Simulation summary

r2SCAN on HSE06 geometries run on bixbyite In2O3 (Ia-3, cubic), Mo substituting for In (Mo_{In}), charge +2, spin 1/2, on the In site with 6 O at a mean 2.19 Å, about C2 symmetry, nucleus: In with 6 O at 2.10 to 2.44 Å, 3.44 Å from the atom with the most spin, mean of 2 alike (remark: the isotropic part lacks core polarization) finished: isotropic ¹¹⁵In hyperfine coupling a = 42.7 MHz, axial ¹¹⁵In hyperfine coupling b (A∥ = a + 2b) = 0.54 MHz
HSE06 run on zinc-blende InP, C substituting for P neighboring C substituting for P (C_{P}–C_{P}), charge +1, spin 1/2, about Cs symmetry, nucleus: In with 3 P at 2.56 to 2.63 Å and 1 In at 3.08 Å, 4.02 Å from the atom with the most spin (remark: this charge is never the stable one; the isotropic part lacks core polarization) finished: isotropic ¹¹⁵In hyperfine coupling a = 460 MHz, axial ¹¹⁵In hyperfine coupling b (A∥ = a + 2b) = 26.1 MHz